First-principles data

[DD-PBE0] interstitial H in amorphous In-Zn-O with an In/Zn atomic ratio of 1/2, 156-atom sample no. 1 (remark: a learned potential made the glass; not checked against measurements): transition level below conduction band (+1/-1, between each charge's most stable site, counting only the hydride at -1) = -0.74 eV, transition level below conduction band (+1/-1, between each charge's most stable site) = -0.58 eV
[PBEsol + Boltzmann transport with a constant relaxation time] Lu4B3C4 (P-1), r2SCAN structure, axes a < b < c (remark: the same calculation in r2SCAN missed its lab check on Hall coefficients for a constant mean free path; the mean Hall coefficient's sign depends on the scattering that is assumed; so anisotropic that a polycrystal's value can lie far from the mean): ordinary weak-field Hall coefficient at 295 K (negative if electron-like) (averaged over directions) = 0.440 ×10⁻¹⁰ m³/C
[transition-state theory on optB88-vdW//r²SCAN+rVV10] clean (0001) facet of Ru, reaction HfCp(OMe)3 → C8H13HfO3* + H* (by C-H scission; HfCp(OMe)3 = (cyclopentadienyl)trimethoxohafnium) at a full inhibitor layer of (dimethylamino)trimethylsilane (bound by SiMe3(NMe2) → SiC5H14N* + ½ H2; 1.9 per nm²), 1.57 nm² cell, gas at 10 Pa (remark: not checked against measurements; the inhibitors move aside, over an unknown barrier; with estimated vibrations): Arrhenius activation energy of the reaction from the adsorbed state (250 °C) = 1.07 eV, log10 of the rate constant of the reaction from the adsorbed state in s⁻¹ (250 °C) = -1.9, log10 of the reverse rate constant in s⁻¹ (250 °C) = 5.9, log10 of the reaction probability per collision (250 °C) = -14.4
[harmonic transition-state theory on RPBE//rev-vdW-DF2] AlHBr* dissociation to AlBr* + H* at the (110) surface of tungsten: log10 of the forward rate constant in s⁻¹ (200 °C) = 6.2, log10 of the forward rate constant in s⁻¹ (300 °C) = 7.4, log10 of the forward rate constant in s⁻¹ (400 °C) = 8.3, log10 of the backward rate constant in s⁻¹ (300 °C, per site at unit coverages) = 6.0
[r²SCAN+rVV10] partially I-substituted Si(100)-(2×1):H (one H per dimer atom, 1.7 H nm⁻² exchanged for I), reaction H(surface) + 1/2 I2(g) → I(surface) + 1/2 H2(g), 1.18 nm² cell (remark: this method missed its lab check on metals): mean reaction energy (from zero up to this coverage) = -1.01 eV
[ωB97M(2)//PBE0-D3(BJ)] the gas-phase reaction In(iPr)Cl2 → InHCl2 + propene (remark: not checked against measurements): activation enthalpy at 298 K (one step) = 206.4 kJ/mol
[r²SCAN+rVV10] Hf-doped wurtzite Al₀.₇₅Sc₀.₂₅N with Hf on 6.25% of cation sites and charge-compensating vacancies on 2.08% of cation sites, (0001) film at +2% biaxial strain, one quasi-random Al32Sc12Hf3N48 cell: effective coordination number of Al = 4.0, mean bond length of Al = 1.916 Å, effective coordination number of Sc = 4.2, mean bond length of Sc = 2.110 Å, effective coordination number of Hf = 4.5, mean bond length of Hf = 2.099 Å
[a collision-limit estimate on CCSD(T)//PBE0-D3(BJ)] the gas-phase reaction Ga(nBu)Cl2 → GaCl2 + nBu (remark: not checked against measurements): log10 of an upper bound on the high-pressure rate constant in s⁻¹ (200 °C) = -14.2, log10 of an upper bound on the high-pressure rate constant in s⁻¹ (300 °C) = -8.2, log10 of an upper bound on the high-pressure rate constant in s⁻¹ (400 °C) = -4.0
[r²SCAN on HSE06 geometries] alpha-Al2O3 (R-3c), vacancy of O, charge +1, spin 1/2, about C2 symmetry, nucleus: O with 4 Al at 1.84 to 1.98 Å, 1.84 Å from the atom with the most spin, mean of 2 alike (remark: in a test radical the isotropic part was over 25% off the all-electron value): isotropic ¹⁷O hyperfine coupling a = -11.8 MHz, axial ¹⁷O hyperfine coupling b (A∥ = a + 2b) = -2.93 MHz
[r²SCAN on r²SCAN+rVV10 geometries] Si₃N₄(0001) (β phase, NH₂: 6.0 nm⁻², NH: 6.0 nm⁻²), Zr atom (bonded to 4 Cl, and to N of the surface) of intact adsorbed ZrCl4, coverage 0.67 per nm²: Bader charge of Zr (ground state) = 2.39 e
[transition-state theory on r²SCAN+rVV10] AlN(0001) with θ(NH₂) = 0.75 and θ(NH₃) = 0.25 per top-layer Al atom, reaction N-H* + HfCp(NMe2)3 → N-Hf(C5H5)(NMe2)2* + HNMe2 (HfCp(NMe2)3 = (cyclopentadienyl)tris(dimethylamido)hafnium), 1.00 nm² cell, gas at 10 Pa (remark: this method missed its lab check on sticking probabilities; an upper limit; the final products' energy is unknown; the polar slab has an unscreened field; the product isn't quite the equation's): log10 of the net rate per site in s⁻¹, ignoring competing reactions (150 °C) = -20.9, log10 of the net rate per site in s⁻¹, ignoring competing reactions (250 °C) = -17.7, log10 of the net rate per site in s⁻¹, ignoring competing reactions (350 °C) = -15.6, log10 of the net rate per site in s⁻¹, ignoring competing reactions (450 °C) = -14.0
[harmonic transition-state theory on optB88-vdW//rev-vdW-DF2] SiHCl₂* → SiHCl* + Cl* on the Si-terminated Mo₅Si₃(110) surface (remark: the same calculation in rev-vdW-DF2 missed its lab check on barriers): log10 of the forward rate constant in s⁻¹ (200 °C) = 3.9, log10 of the forward rate constant in s⁻¹ (300 °C) = 5.5, log10 of the forward rate constant in s⁻¹ (400 °C) = 6.6, log10 of the backward rate constant in s⁻¹ (300 °C, per site at unit coverages) = 3.2
[r2SCAN] Mo (Im-3m), Cd on Mo's site at the top of the slip by 1/2[11-1] on (112): Bader charge of Cd (on the site nearest the fault plane) = -0.26 e, distance from Cd to its nearest atom (on the site nearest the fault plane) = 2.752 Å, Bader charge of Cd (far from the fault) = -0.25 e, distance from Cd to its nearest atom (far from the fault) = 2.801 Å, relaxation volume (far from the fault) = 3.0 Å³
[PBE0-D3(BJ)] the gas-phase reaction MoO2Br2 + SiH4 → MoO2HBr + SiH3Br (remark: not checked against measurements): activation enthalpy at 298 K (one step, from separated reactants) = 98.8 kJ/mol, activation entropy at 298 K and 1 bar (one step, from separated reactants) = -136 J/(mol K)
[ωB97M-V//ωB97X-D3(BJ)] gaseous Si(SiMe3)Cl2, name: dichloro(trimethylsilyl)silicon: Si 3p share of the extra electron's orbital in the relaxed anion = 57 %, Si 3s share of the extra electron's orbital in the relaxed anion = 17 %, Cl 3p share of the extra electron's orbital in the relaxed anion = 16 %, C 2p share of the extra electron's orbital in the relaxed anion = 5 %, share of the extra electron's orbital in the relaxed anion that lies outside the free atoms' occupied shells = 4 %, root-mean-square radius of the extra electron's orbital in the relaxed anion = 2.1 Å
[r²SCAN+rVV10//rev-vdW-DF2] CH₃NH₂ on Hf/N-terminated HfN(100) (remark: the same calculation in rev-vdW-DF2 missed its lab check on binding energies; the program warned about an electronic state): harmonic free energy of adsorption at 10 Pa (200 °C) = -0.11 eV, harmonic free energy of adsorption at 10 Pa (300 °C) = 0.13 eV, harmonic free energy of adsorption at 10 Pa (400 °C) = 0.37 eV
[HSE06 on r²SCAN+rVV10 geometries] P-substituted 2H-WSe₂ (P63/mmc, 6.25% of the Se sublattice, 2.0×10²¹ dopants/cm³), bulk layered crystal, periodic array of neutral dopants, at the undoped r2SCAN+rVV10 lattice, no spin-orbit coupling (remark: this method missed its lab check): computed change in the band gap (undoped host with as many holes in jellium) = -0.036 eV
[ωB97M-V/SMD//B3LYP-D4] the second intermediate in the aqueous cleavage of the Si-Si bond of SiH2(OH)-Si(SiH3)2GeH3 (a cluster model of SiGe) by F⁻, 3 further explicit waters, etchant at 1 mol/L, associative path; at this point: with the bond broken and a new group on the center: intrinsic atomic orbital charge on the central Si = 1.44 e, intrinsic atomic orbital charge on the leaving Si = -0.47 e, Si-F Wiberg bond order (new bond) = 0.60
[r2SCAN] the Σ27 (115)[1-10] symmetric tilt grain boundary in rock-salt TaC (remark: not checked against measurements): work of separation = 2.82 J/m²
[r²SCAN+rVV10 with HSE06 band edges] zinc-blende gallium(III) antimonide (F4̄3m), Si in an interstitial position (remark: an unsure finite-size correction; a lower state may be missing; a charge may not be stable): zero phonon line (hole capture at charge +1) = 0.55 eV, relaxation energy (hole capture at charge +1) = 0.26 eV, mean phonon energy (hole capture at charge +1) = 18 meV, lower bound on the Huang Rhys factor (hole capture at charge +1) = 14.4, classical barrier to nonradiative capture (hole capture at charge +1) = 0.08 eV, emission width at 300 K (hole capture at charge +1) = 0.28 eV
[r2SCAN] a-InGaZnO (In:Ga:Zn = 4:2:3), In atom (bonded to 6 O; 3.14 Å from the defect) at interstitial H (charge -1; as a hydroxyl; nearest metals In at 2.4 Å, In at 2.5 Å, Ga at 2.9 Å, Ga at 2.9 Å and In at 3.1 Å) (remark: not checked against measurements; a learned potential made the glass; it may ionize in a larger cell; metals trap two of the electrons, and in HSE06 such forms are almost never as stable as charge +1; includes a lasting rearrangement of the glass; without the cell's charged background, about 0.2 eV higher per unit of positive charge; with the core hole its sign may differ): initial-state In 1s binding-energy shift (relative to its element's mean in the defect-free film) = -0.54 eV, initial-state In 1s binding-energy shift (relative to the same atom without the defect) = 0.24 eV
[r²SCAN+rVV10] amorphous SiC:H with a hydrogen content of 42 at.% (simulation cell Si₄₀C₄₄H₆₀), one H2 molecule, at one cell's bottleneck, centred 1.23 Å from the nearest atom of the undisturbed glass, closest contact H to H 1.76 Å (remark: the glass is a bond-switching model): length of the hop over the barrier = 6.9 Å, largest net move of an atom of the glass in the hop over the barrier = 0.1 Å, barrier of that single hop from its shallower side (at coarser settings) = 0.44 eV, barrier of that single hop from its deeper side (at coarser settings) = 0.47 eV
[B2GP-PLYP-D3(BJ)//ωB97X-D3(BJ)] the gas-phase dissociative ionization e⁻ + TeO2Cl2 → TeO2Cl⁺ (rearranged) + Cl + 2 e⁻ (remark: not checked against measurements): thermochemical threshold energy at 0 K = 11.53 eV
[TASK on r²SCAN+rVV10 geometries] shorted thin-film capacitor of wurtzite-structured AlN(0001) with Ti-terminated TiN(111) as top and bottom electrodes, 12 cation planes thick, rock-salt TiN strained to fit the film, abrupt single-domain model (remark: not checked against measurements; sensitive to spin): out-of-plane electric field in the film (negative if it opposes the polarization) = 1.9 MV/cm
[HISS] H_i near the SiO₂/4H-SiC(11̄00) interface, 0.9 Å into the amorphous SiO2 from interface 1, bonded to 1 O at charge +1, bonded to 1 O at charge -1, Fermi level at the VBM of 4H-SiC, against H2 molecules (remark: one site in one model; the H stays a proton, with its electrons on the stack's own atoms; not checked against measurements): formation energy (charge 0) = 0.34 eV, formation energy (charge -1) = 2.43 eV
[PBE0-D3(BJ)//ωB97X-D3(BJ)] gaseous SeH(iPr), name: hydrido(isopropyl)selenium (remark: not checked against measurements; not a one-electron transition, so may not be a spectrum's first strong band; the ion is at best metastable): anion vertical detachment energy (the anion is in loosely held pieces) = 2.20 eV
[LC-ωPBE-D3(BJ)/SMD//B3LYP-D4] the aqueous cleavage of the Si-O bond of Si(NHSiH3)2(OH)-OSiH3 (a cluster model of silicon oxynitride) by HF with H3O⁺, 3 further explicit waters, etchant at 1 mol/L, its parts already together, associative path (remark: this method missed its lab check): Gibbs energy of the third intermediate relative to the separated reactants (adduct, 25 °C) = -36.8 kJ/mol, Gibbs energy of the fourth intermediate relative to the separated reactants (adduct, 25 °C) = -7.3 kJ/mol, Gibbs energy of the fifth transition state relative to the separated reactants (Si-O breaks, 25 °C) = 10.8 kJ/mol, Gibbs energy of the product complex relative to the separated reactants (25 °C) = -13.4 kJ/mol
[PBEsol] monoclinic (P21/c) HfO2 with Ba on 3.12% of the cation sites and compensating vacancies on 1.56% of the O sites, clamped to the polar phase's (001) plane at -2% biaxial strain, in its own lowest orientation, one quasi-random Hf31BaO63 cell (remark: not checked against measurements): energy relative to the polar Pca21 film = -34.6 meV per formula unit
[ωB97M-V with measured sublimation enthalpies] reaction Rh(acac)(cod)(g) + 11 NH3(g) → Rh(s) + 11 HCN(g) + 2 CO(g) + 41/2 H2(g), acac: acetylacetonate, cod: 1,5-cyclooctadiene (remark: this method missed its lab check): reaction enthalpy at 298 K = 22.14 eV
[HSE06] wurtzite zinc monoxide, missing O atom, charge +1, spin 1/2, about C3v symmetry, nucleus: Zn with 4 O at 1.96 to 2.01 Å, 5.26 Å from the atom with the most spin, mean of 3 alike (remark: this charge is never the stable one; the isotropic part lacks core polarization): principal ⁶⁷Zn hyperfine value (smallest in size) = 1.95 MHz, principal ⁶⁷Zn hyperfine value (middle in size) = 1.98 MHz, principal ⁶⁷Zn hyperfine value (largest in size) = 2.69 MHz
[optB88-vdW//r²SCAN+rVV10] amorphous Ta₂O₅ with 4.7 OH per nm², carrying the product of O-H* + MoO₂Cl₂ → O-MoO₂Cl* + HCl, reaction MoO2Cl* + H2 → MoHO2* + HCl, 1.27 nm² cell (remark: not checked against measurements; one patch of a glass that a learned potential made; the precursor's own reaction is doubtful; the reference surface relaxed to a lower form; the slab has a lower form): activation barrier (from the adsorbed state) = 1.48 eV, transition-state energy (relative to the separated reactants) = 1.39 eV, reaction energy (from the separated reactants to the adsorbed products) = 1.12 eV, reaction energy (from the separated reactants to the separated products) = 1.52 eV, desorption energy of the gaseous product = 0.39 eV
[harmonic transition-state theory on RPBE//rev-vdW-DF2] reaction SiCl2OCH(CH2N(CH3)2)(CH3)* → dmap* + SiCl2* on Ni/Si-terminated NiSi(010) (axes b < a < c), dmap: 1-dimethylamino-2-propoxide: log10 of the backward rate constant in s⁻¹ (300 °C, per site at unit coverages) = 5.7